Simulation summary

| Formula | Space group | System | Theory | Remark | Surface energy per unit area [J/m^2] | experiment |
|---|---|---|---|---|---|---|
| ordered RuGe<sub>0.5</sub>Si<sub>0.5</sub> (100) | P2<sub>1</sub>, No. 4 | 4.8 Å film | PET-MAD-S 1.6+D3(BJ) (machine-learned potential) | - | 2.27 | - |
| Ge<sub>2</sub>SbTa (11-20) | R3m, No. 160 | 5.5 Å film | PBE | doubtful: it includes the strain energy of another functional's geometry | 0.61 | - |
| AsClNaTi (11-20) | R3m, No. 160 | 7.0 Å film | PBE | doubtful: it includes the strain energy of another functional's geometry | 0.07 | - |
| wurtzite AlN | P63mc | (10-10) surface, 10.7 Å film | PBE | doubtful: it includes the strain energy of another functional's geometry | 2.24 | - |
| Mn2ZnAl | P4/mmm | (110) surface, 3.9 Å film | PBEsol | doubtful: it includes the strain energy of another functional's geometry | 2.22 | - |
| S<sub>2</sub>Sb<sub>2</sub>SnTe<sub>2</sub> (10-11) | R-3m, No. 166 | 10.6 Å film | PBEsol | - | 0.27 | - |
| ZnPbNP | P3m1 | (11-20) surface, 5.7 Å film | rVV10 | doubtful: it includes the strain energy of another functional's geometry | 0.79 | - |
| calcium oxide (110) | - | 13.7 Å film | PBE | - | 1.47 | CaO (Fm-3m): mean surface energy 1.3 J/m² |